ScRbTe2 (P63/mmc), (11-20) facet, 10.6 Å film / HSE06 / calculated energy band gap 1.83 eV
Au6ZnGa (C2/m), neutral Zn vacancy, 32-atom cell / HSE06 (remark: doubtful) / DOS within ~0.4 eV of EF 0.217 states/eV per atom
NbW4Mo (Cmm2), (010) surface, 13.4 Å film / r2SCAN / average distance from each atom to its closest neighbor 2.709 Å / film thickness (nucleus to nucleus) 11.41 Å / min. internuclear distance 2.662 Å
SnCuAg2 (P4/mmm), neutral copper vacancy defect (Vac_Cu), 32-atom cell, from the pure elements / r2SCAN+SOC / energy of formation 0.00 eV
IrBaO3 (P63mc), (10-10) facet, 4.9 Å film / PBEsol / WF 2.58 eV
Zr4Nb4Ni (I4/mmm) / r2SCAN+rVV10 (remark: doubtful: it includes the strain energy of another functional's geometry) / E_mix (ref. Zr8Ni and Nb8Ni, both I4/mmm) 129.4 meV per atom
AlGaAg2Se4 (I-4), neutral silver antisite on the gallium site (Ag_Ga), 32-atom cell, from the pure elements / revTPSS (remark: doubtful: it includes the strain energy of another functional's geometry) / energy of formation 2.68 eV
Ba2NH (P-3m1), (11-20) surface, 5.8 Å film / LDA (remark: doubtful: it includes the strain energy of another functional's geometry) / surface energy γ 0.81 J m-2
K5H4F (Immm) / PET-MAD-S 1.6 (machine-learned potential) / mean atomic volume 21.4 A^3/atom
FeRbS2 (C2/c), (001) facet, 9.5 Å film / PBEsol / surface energy γ 0.55 J m-2
CuAg2Co (P3m1) / LDA / DOS within ~0.4 eV of EF 0.649 states/eV per atom / degree of spin polarisation around EF -50.98 % / largest atomic spin magnetic moment 1.714 μ_B
Sn5Mg (P-62m) / MACE-MPA-0 (machine-learned potential) / E_f 0.01 eV per atom